DFT results

compound & symmetry & functional & remark & net moment [μB/atom] \\
\hline
Mg2Ti3Nb4N9 & Fm-3m & r²SCAN & - & 0.00 \\
tetragonal ordered CsMg$_4$Sb$_{0.5}$As$_{2.5}$ & No. 123 & r²SCAN & - & 0.00 \\
orthorhombic Mg$_5$Pd$_6$Si & No. 65 & r²SCAN & - & 0.00 \\
hexagonal Hf$_3$SnN$_2$ & No. 187 & r²SCAN & - & 0.00 \\
monoclinic K$_2$TiSeS$_2$ & No. 15 & r2SCAN+rVV10 & - & 0.00 \\
Pd5Pt3As16 & R-3 & r²SCAN & - & 0.00 \\
monoclinic CoRuTe$_4$ & No. 14 & r²SCAN & - & 0.16 \\
cubic CsAgTe & No. 198 & r²SCAN & - & 0.00 \\
orthorhombic MgSn$_2$S$_3$ & No. 62 & HSE & - & 0.00 \\
orthorhombic Ta$_{28}$O$_{33}$ & No. 65 & r²SCAN & - & 0.00 \\
monoclinic SbAsO$_5$ & No. 5 & r2SCAN+rVV10 & - & 0.00 \\
cubic WMo$_2$Al & No. 225 & r²SCAN & - & 0.00 \\
monoclinic Ga$_4$SnSe$_7$ & No. 7 & r2SCAN+rVV10 & - & 0.00 \\
triclinic Sr$_4$Cu$_3$Sb$_4$S$_{12}$ & No. 1 & r2SCAN+rVV10 & - & 0.00 \\
monoclinic Rh$_{16}$Ge$_{15}$B & No. 6 & r²SCAN & - & 0.00 \\
trigonal Hf$_3$IrPtCuInSnSb & No. 156 & r²SCAN & - & 0.00 \\
monoclinic CuIn$_8$Ga$_7$Al$_{16}$O$_{48}$ & No. 3 & HSE & the magnetic order is undecided & 0.03 \\
tetragonal Cu$_8$ZnSi & No. 139 & r²SCAN & - & 0.00 \\
tetragonal Lu$_5$Ir$_4$Ge$_{10}$ & No. 127 & r²SCAN & - & 0.00 \\
hexagonal BN & No. 194 & r2SCAN+rVV10 & - & 0.00 \\
Ag3VSe4 & Pmn21 & r2SCAN+rVV10 & - & 0.00 \\
alpha-Sr$_3$(PO$_4$)$_2$ & - & HSE & - & 0.00 \\
cubic Nb$_{15}$CrC$_{16}$ & No. 229 & r²SCAN & - & 0.00 \\
orthorhombic Li$_3$RaBa$_2$Y$_2$BiO$_9$ & No. 20 & r²SCAN & - & 0.00 \\